* Ir8Rh2Co (space group C2/m): PBEsol (remark: without LO-TO splitting) highest-frequency Γ mode without LO–TO splitting 225 cm-1
* Y2Fe2CSn2 (space group No. 12): r2SCAN (remark: without LO-TO splitting) highest-frequency Γ mode without LO–TO splitting 910 cm-1